Relaxed structures from a DFT study of the reaction SiH3* → SiH2* + H* (decomposition of an adsorbed fragment; the group's H moves to a surface Al atom that is three or more bonds from its site, and its Si atom bonds to a surface N atom that is two bonds from its site) at two bonded surface atoms (Al-H and N-SiH3) on otherwise clean AlN(10-10)

They can include metastable forms, forms that only their symmetry keeps from distorting, and reference structures, such as a clean host or a free molecule. Many lattices were held, and may come from another functional. Learned potentials proposed many of the starting structures, and made any amorphous part.

A slab (48 Al, 20 H, 48 N and 1 Si atoms), relaxed in r2SCAN+rVV10 with the first 48 atoms held:
117
Lattice="12.4152 0 0 0 9.9456 0 0 0 22.5" pbc="T T F"
H 0 4.48 6
H 3.104 4.48 6
H 6.208 4.48 6
H 9.311 4.48 6
H 0 9.453 6
H 3.104 9.453 6
H 6.208 9.453 6
H 9.311 9.453 6
H 0 2.213 6.542
H 3.104 2.213 6.542
H 6.208 2.213 6.542
H 9.311 2.213 6.542
H 0 7.186 6.542
H 3.104 7.186 6.542
H 6.208 7.186 6.542
H 9.311 7.186 6.542
Al 0 0 7.501
Al 3.104 0 7.501
Al 6.208 0 7.501
Al 9.311 0 7.501
N 0 1.898 7.501
N 3.104 1.898 7.501
N 6.208 1.898 7.501
N 9.311 1.898 7.501
Al 0 4.973 7.501
Al 3.104 4.973 7.501
Al 6.208 4.973 7.501
Al 9.311 4.973 7.501
N 0 6.871 7.501
N 3.104 6.871 7.501
N 6.208 6.871 7.501
N 9.311 6.871 7.501
Al 1.552 2.486 8.397
Al 4.656 2.486 8.397
Al 7.76 2.486 8.397
Al 10.863 2.486 8.397
N 1.552 4.385 8.397
N 4.656 4.385 8.397
N 7.76 4.385 8.397
N 10.863 4.385 8.397
Al 1.552 7.459 8.397
Al 4.656 7.459 8.397
Al 7.76 7.459 8.397
Al 10.863 7.459 8.397
N 1.552 9.357 8.397
N 4.656 9.357 8.397
N 7.76 9.357 8.397
N 10.863 9.357 8.397
N 1.56 1.879 10.181
N 4.656 1.871 10.168
N 7.753 1.879 10.181
N 10.864 1.875 10.179
Al 1.553 4.934 10.191
Al 4.656 4.944 10.179
Al 7.759 4.934 10.192
Al 10.863 4.934 10.198
N 1.559 6.844 10.179
N 4.656 6.847 10.174
N 7.752 6.844 10.179
N 10.863 6.844 10.177
Al 1.553 9.913 10.194
Al 4.656 9.912 10.192
Al 7.759 9.914 10.194
Al 10.864 9.909 10.195
Al 0.005 2.477 11.045
Al 9.307 2.478 11.045
Al 0.003 7.451 11.042
Al 9.309 7.451 11.043
Al 3.125 2.458 11.069
Al 6.187 2.458 11.069
N 0.004 4.364 11.089
N 3.12 4.353 11.079
N 6.192 4.354 11.08
N 9.307 4.364 11.09
Al 3.114 7.467 11.051
Al 6.198 7.467 11.051
N 0.001 9.336 11.082
N 3.103 9.347 11.08
N 6.209 9.347 11.08
N 9.312 9.336 11.082
N 0.004 1.849 12.88
N 3.13 1.872 12.885
N 6.183 1.873 12.885
N 9.309 1.85 12.88
Al 3.056 4.928 12.873
Al 6.256 4.929 12.875
N 0.003 6.817 12.878
N 3.11 6.813 12.869
N 6.203 6.814 12.868
N 9.309 6.817 12.878
Al 0.001 4.917 12.961
Al 9.311 4.918 12.963
Al 0.002 9.894 12.953
Al 3.115 9.905 12.953
Al 6.198 9.905 12.952
Al 9.31 9.894 12.952
Al 1.567 2.572 13.521
Al 7.745 2.574 13.52
Al 10.864 2.585 13.52
Al 1.559 7.568 13.505
Al 7.753 7.567 13.507
Al 10.864 7.561 13.517
Al 4.657 7.538 13.627
N 1.565 4.331 13.722
N 7.747 4.332 13.724
N 10.864 4.336 13.73
N 1.557 9.316 13.713
N 4.656 9.303 13.699
N 7.756 9.315 13.71
N 10.864 9.311 13.717
Al 4.656 2.421 13.843
N 4.656 4.382 13.771
H 4.66 6.556 15.239
H 4.656 2.211 15.435
Si 4.65 4.987 15.382
H 3.411 4.782 16.154
H 5.874 4.763 16.174

A slab (48 Al, 20 H, 48 N and 1 Si atoms), relaxed in r2SCAN+rVV10 with the first 48 atoms held:
117
Lattice="12.4152 0 0 0 9.9456 0 0 0 22.5" pbc="T T F"
H 0 4.48 6
H 3.104 4.48 6
H 6.208 4.48 6
H 9.311 4.48 6
H 0 9.453 6
H 3.104 9.453 6
H 6.208 9.453 6
H 9.311 9.453 6
H 0 2.213 6.542
H 3.104 2.213 6.542
H 6.208 2.213 6.542
H 9.311 2.213 6.542
H 0 7.186 6.542
H 3.104 7.186 6.542
H 6.208 7.186 6.542
H 9.311 7.186 6.542
Al 0 0 7.501
Al 3.104 0 7.501
Al 6.208 0 7.501
Al 9.311 0 7.501
N 0 1.898 7.501
N 3.104 1.898 7.501
N 6.208 1.898 7.501
N 9.311 1.898 7.501
Al 0 4.973 7.501
Al 3.104 4.973 7.501
Al 6.208 4.973 7.501
Al 9.311 4.973 7.501
N 0 6.871 7.501
N 3.104 6.871 7.501
N 6.208 6.871 7.501
N 9.311 6.871 7.501
Al 1.552 2.486 8.397
Al 4.656 2.486 8.397
Al 7.76 2.486 8.397
Al 10.863 2.486 8.397
N 1.552 4.385 8.397
N 4.656 4.385 8.397
N 7.76 4.385 8.397
N 10.863 4.385 8.397
Al 1.552 7.459 8.397
Al 4.656 7.459 8.397
Al 7.76 7.459 8.397
Al 10.863 7.459 8.397
N 1.552 9.357 8.397
N 4.656 9.357 8.397
N 7.76 9.357 8.397
N 10.863 9.357 8.397
Al 4.627 4.95 10.15
Al 7.784 4.951 10.149
N 1.565 1.888 10.192
N 4.638 1.861 10.158
N 7.769 1.868 10.168
N 10.861 1.885 10.191
Al 1.564 4.934 10.22
Al 10.859 4.937 10.22
N 1.562 6.845 10.191
N 4.655 6.849 10.169
N 7.761 6.849 10.169
N 10.85 6.847 10.195
Al 1.557 9.914 10.202
Al 4.643 9.909 10.191
Al 7.767 9.911 10.19
Al 10.863 9.908 10.202
N 6.209 4.294 10.916
Al 6.187 2.404 11.026
Al 6.206 7.502 11.025
Al 0.01 2.483 11.058
Al 3.134 2.469 11.096
Al 9.299 2.474 11.057
N 0 4.37 11.114
N 3.143 4.367 11.133
N 9.274 4.369 11.142
Al 0.002 7.45 11.059
Al 3.122 7.46 11.082
Al 9.29 7.458 11.083
N 0 9.339 11.088
N 3.102 9.346 11.094
N 9.31 9.346 11.097
N 6.209 9.369 11.062
Al 6.202 4.934 12.572
N 6.18 1.864 12.843
N 6.215 6.799 12.761
N 0.005 1.864 12.894
N 3.163 1.898 12.919
N 9.271 1.888 12.914
N 3.123 6.81 12.91
N 9.281 6.824 12.93
N 12.413 6.826 12.908
Al 0.009 4.923 12.998
Al 3.144 4.934 12.998
Al 9.288 4.953 13.009
Al 0.005 9.901 12.958
Al 3.141 9.91 12.978
Al 6.198 9.888 12.95
Al 9.277 9.889 12.973
Al 1.584 2.576 13.544
Al 7.686 2.568 13.53
Al 10.859 2.584 13.536
Al 1.571 7.574 13.531
Al 10.851 7.579 13.537
Al 4.698 7.49 13.662
Al 7.697 7.508 13.677
N 1.562 9.328 13.713
N 4.673 9.262 13.691
N 7.738 9.292 13.72
N 10.854 9.335 13.716
N 1.587 4.335 13.754
N 10.836 4.337 13.757
N 4.868 4.436 13.782
N 7.56 4.388 13.802
Al 4.709 2.489 13.873
Si 6.124 5.208 14.924
H 7.221 6.449 15.126
H 5.091 6.497 15.148
H 4.811 2.104 15.416
H 6.152 4.593 16.26

A slab (48 Al, 20 H, 48 N and 1 Si atoms), relaxed in r2SCAN+rVV10 with the first 48 atoms held:
117
Lattice="12.4152 0 0 0 9.9456 0 0 0 22.5" pbc="T T F"
H 0 4.48 6
H 3.104 4.48 6
H 6.208 4.48 6
H 9.311 4.48 6
H 0 9.453 6
H 3.104 9.453 6
H 6.208 9.453 6
H 9.311 9.453 6
H 0 2.213 6.542
H 3.104 2.213 6.542
H 6.208 2.213 6.542
H 9.311 2.213 6.542
H 0 7.186 6.542
H 3.104 7.186 6.542
H 6.208 7.186 6.542
H 9.311 7.186 6.542
Al 0 0 7.501
Al 3.104 0 7.501
Al 6.208 0 7.501
Al 9.311 0 7.501
N 0 1.898 7.501
N 3.104 1.898 7.501
N 6.208 1.898 7.501
N 9.311 1.898 7.501
Al 0 4.973 7.501
Al 3.104 4.973 7.501
Al 6.208 4.973 7.501
Al 9.311 4.973 7.501
N 0 6.871 7.501
N 3.104 6.871 7.501
N 6.208 6.871 7.501
N 9.311 6.871 7.501
Al 1.552 2.486 8.397
Al 4.656 2.486 8.397
Al 7.76 2.486 8.397
Al 10.863 2.486 8.397
N 1.552 4.385 8.397
N 4.656 4.385 8.397
N 7.76 4.385 8.397
N 10.863 4.385 8.397
Al 1.552 7.459 8.397
Al 4.656 7.459 8.397
Al 7.76 7.459 8.397
Al 10.863 7.459 8.397
N 1.552 9.357 8.397
N 4.656 9.357 8.397
N 7.76 9.357 8.397
N 10.863 9.357 8.397
N 1.553 1.882 10.175
N 4.642 1.868 10.156
N 7.758 1.881 10.177
N 10.857 1.884 10.187
Al 1.571 4.933 10.225
Al 4.635 4.948 10.165
Al 10.866 4.933 10.216
Al 7.771 4.951 10.164
N 1.566 6.839 10.189
N 4.66 6.842 10.169
N 10.861 6.842 10.19
N 7.757 6.851 10.177
Al 1.553 9.907 10.193
Al 4.639 9.908 10.187
Al 7.764 9.918 10.183
Al 10.867 9.91 10.195
Al 6.175 2.439 11.043
Al 9.3 2.481 11.048
N 6.207 4.337 10.998
Al 6.186 7.496 11.04
N 6.214 9.359 11.04
Al 0.009 2.475 11.054
Al 3.118 2.474 11.066
N 0.003 4.361 11.115
N 3.15 4.367 11.15
N 9.278 4.372 11.138
Al 0.015 7.446 11.059
Al 3.131 7.438 11.1
Al 9.306 7.456 11.05
N 3.094 9.322 11.06
N 9.312 9.343 11.085
N 12.412 9.335 11.082
Al 6.185 5.016 12.675
N 6.167 1.845 12.836
N 3.09 1.855 12.834
N 6.207 6.852 12.831
N 9.294 1.882 12.899
N 12.411 1.853 12.89
N 0.005 6.811 12.904
N 3.152 6.797 12.916
N 9.287 6.822 12.916
Al 3.103 9.885 12.917
Al 6.178 9.894 12.899
Al 9.312 9.906 12.946
Al 0.021 4.914 12.997
Al 3.162 4.917 13.045
Al 9.298 4.939 12.992
Al 0.006 9.888 12.953
Al 7.695 2.479 13.534
Al 1.574 2.561 13.539
Al 10.868 2.589 13.534
Al 1.59 7.541 13.536
Al 7.726 7.619 13.5
Al 10.867 7.566 13.532
N 4.651 9.346 13.635
N 1.553 9.296 13.697
N 10.856 9.319 13.712
N 7.747 9.366 13.697
Al 4.605 2.278 13.835
N 1.589 4.317 13.765
N 4.886 4.27 13.846
N 7.607 4.334 13.786
N 10.84 4.342 13.758
Al 4.666 7.559 13.855
Si 6.239 4.246 14.978
H 4.778 6.922 15.321
H 4.36 1.975 15.375
H 6.491 2.847 15.501
H 6.308 5.183 16.109

A slab (48 Al, 20 H, 48 N and 1 Si atoms), relaxed in r2SCAN+rVV10 with the first 48 atoms held:
117
Lattice="12.4152 0 0 0 9.9456 0 0 0 22.5" pbc="T T F"
H 0 4.48 6
H 3.104 4.48 6
H 6.208 4.48 6
H 9.311 4.48 6
H 0 9.453 6
H 3.104 9.453 6
H 6.208 9.453 6
H 9.311 9.453 6
H 0 2.213 6.542
H 3.104 2.213 6.542
H 6.208 2.213 6.542
H 9.311 2.213 6.542
H 0 7.186 6.542
H 3.104 7.186 6.542
H 6.208 7.186 6.542
H 9.311 7.186 6.542
Al 0 0 7.501
Al 3.104 0 7.501
Al 6.208 0 7.501
Al 9.311 0 7.501
N 0 1.898 7.501
N 3.104 1.898 7.501
N 6.208 1.898 7.501
N 9.311 1.898 7.501
Al 0 4.973 7.501
Al 3.104 4.973 7.501
Al 6.208 4.973 7.501
Al 9.311 4.973 7.501
N 0 6.871 7.501
N 3.104 6.871 7.501
N 6.208 6.871 7.501
N 9.311 6.871 7.501
Al 1.552 2.486 8.397
Al 4.656 2.486 8.397
Al 7.76 2.486 8.397
Al 10.863 2.486 8.397
N 1.552 4.385 8.397
N 4.656 4.385 8.397
N 7.76 4.385 8.397
N 10.863 4.385 8.397
Al 1.552 7.459 8.397
Al 4.656 7.459 8.397
Al 7.76 7.459 8.397
Al 10.863 7.459 8.397
N 1.552 9.357 8.397
N 4.656 9.357 8.397
N 7.76 9.357 8.397
N 10.863 9.357 8.397
N 1.559 1.889 10.179
N 4.642 1.883 10.178
N 7.767 1.883 10.176
N 10.859 1.888 10.169
Al 1.563 4.928 10.212
Al 4.633 4.935 10.166
Al 7.781 4.939 10.161
Al 10.857 4.923 10.217
N 1.561 6.836 10.183
N 4.654 6.841 10.174
N 7.76 6.844 10.17
N 10.861 6.834 10.184
Al 1.548 9.924 10.193
Al 4.646 9.928 10.185
Al 7.774 9.929 10.186
Al 10.863 9.922 10.193
N 6.205 4.328 10.984
Al 0 7.455 11.044
Al 3.106 7.459 11.047
Al 6.211 7.501 10.997
Al 6.204 2.428 11.069
Al 3.1 2.46 11.113
Al 9.319 2.472 11.087
Al 12.411 2.463 11.077
N 0.017 4.359 11.104
N 9.274 4.37 11.137
Al 9.312 7.455 11.051
N 3.103 9.341 11.079
N 9.312 9.338 11.081
N 12.414 9.334 11.069
N 6.21 9.366 11.055
N 3.132 4.366 11.165
Al 6.217 4.957 12.661
N 6.211 6.826 12.803
Al 3.103 0.004 12.941
N 3.09 1.915 12.917
N 6.207 1.882 12.88
N 9.332 1.89 12.887
N 12.387 1.867 12.85
Al 12.367 4.899 12.928
N 0.018 6.795 12.883
N 3.131 6.782 12.917
N 9.278 6.795 12.897
Al 6.212 9.938 12.921
Al 12.394 9.921 12.941
Al 3.196 4.889 12.999
Al 9.297 4.906 13.003
Al 9.328 9.928 12.953
Al 10.86 7.527 13.526
Al 1.562 7.587 13.494
Al 4.676 7.598 13.487
Al 7.746 7.6 13.5
Al 7.777 2.415 13.734
N 10.846 4.357 13.749
N 1.553 9.33 13.67
N 4.662 9.332 13.659
N 7.755 9.342 13.685
N 10.861 9.274 13.685
Al 1.484 2.374 13.829
Al 10.887 2.539 13.793
N 1.581 4.315 13.795
N 7.581 4.345 13.848
Al 4.655 2.362 13.869
N 4.866 4.358 13.866
H 1.5 4.597 14.775
Si 6.23 4.555 15.029
H 4.606 1.98 15.406
H 6.251 5.941 15.6
H 6.274 3.558 16.112

A slab (48 Al, 20 H, 48 N and 1 Si atoms, net moment 2 μB), relaxed in r2SCAN+rVV10 with the first 48 atoms held:
117
Lattice="12.4152 0 0 0 9.9456 0 0 0 22.5" pbc="T T F"
H 0 4.48 6
H 3.104 4.48 6
H 6.208 4.48 6
H 9.311 4.48 6
H 0 9.453 6
H 3.104 9.453 6
H 6.208 9.453 6
H 9.311 9.453 6
H 0 2.213 6.542
H 3.104 2.213 6.542
H 6.208 2.213 6.542
H 9.311 2.213 6.542
H 0 7.186 6.542
H 3.104 7.186 6.542
H 6.208 7.186 6.542
H 9.311 7.186 6.542
Al 0 0 7.501
Al 3.104 0 7.501
Al 6.208 0 7.501
Al 9.311 0 7.501
N 0 1.898 7.501
N 3.104 1.898 7.501
N 6.208 1.898 7.501
N 9.311 1.898 7.501
Al 0 4.973 7.501
Al 3.104 4.973 7.501
Al 6.208 4.973 7.501
Al 9.311 4.973 7.501
N 0 6.871 7.501
N 3.104 6.871 7.501
N 6.208 6.871 7.501
N 9.311 6.871 7.501
Al 1.552 2.486 8.397
Al 4.656 2.486 8.397
Al 7.76 2.486 8.397
Al 10.863 2.486 8.397
N 1.552 4.385 8.397
N 4.656 4.385 8.397
N 7.76 4.385 8.397
N 10.863 4.385 8.397
Al 1.552 7.459 8.397
Al 4.656 7.459 8.397
Al 7.76 7.459 8.397
Al 10.863 7.459 8.397
N 1.552 9.357 8.397
N 4.656 9.357 8.397
N 7.76 9.357 8.397
N 10.863 9.357 8.397
N 1.561 1.888 10.18
N 4.643 1.884 10.173
N 7.763 1.879 10.169
N 10.858 1.894 10.183
Al 1.563 4.929 10.212
Al 4.634 4.935 10.163
Al 7.779 4.939 10.162
Al 10.854 4.921 10.219
N 1.557 6.839 10.186
N 4.651 6.841 10.171
N 7.761 6.844 10.169
N 10.861 6.833 10.186
Al 1.551 9.923 10.194
Al 4.646 9.932 10.185
Al 7.77 9.926 10.186
Al 10.861 9.925 10.194
N 6.205 4.327 10.976
Al 3.108 7.461 11.046
Al 6.208 7.504 10.993
Al 12.413 7.457 11.045
Al 6.204 2.427 11.076
Al 0.012 2.462 11.08
Al 3.108 2.462 11.113
Al 9.291 2.472 11.085
N 0.015 4.36 11.112
N 9.273 4.371 11.145
Al 9.31 7.454 11.051
N 3.103 9.342 11.079
N 9.312 9.337 11.081
N 12.413 9.339 11.074
N 6.208 9.366 11.052
N 3.131 4.369 11.157
Al 6.217 4.954 12.653
N 6.205 6.826 12.783
Al 3.11 0.009 12.944
Al 6.209 0 12.925
N 3.107 1.918 12.905
N 6.207 1.886 12.868
N 9.294 1.889 12.887
N 12.412 1.874 12.876
Al 12.374 4.906 12.937
N 0.006 6.803 12.893
N 3.128 6.786 12.912
N 9.287 6.796 12.902
Al 12.404 9.922 12.945
Al 3.2 4.894 12.989
Al 9.269 4.905 13.019
Al 9.309 9.925 12.952
Al 1.564 7.588 13.487
Al 4.678 7.595 13.485
Al 7.736 7.584 13.491
Al 10.854 7.556 13.524
Al 10.859 2.561 13.586
N 1.556 9.327 13.671
N 4.662 9.328 13.664
N 7.748 9.322 13.678
N 10.857 9.304 13.696
N 1.583 4.336 13.784
N 10.839 4.337 13.758
N 7.57 4.384 13.849
Al 1.541 2.38 13.886
Al 4.671 2.373 13.863
Al 7.741 2.383 13.866
N 4.861 4.374 13.858
H 1.529 4.614 14.767
Si 6.224 4.607 15.024
H 4.617 2.005 15.404
H 6.221 6.025 15.531
H 6.238 3.683 16.166
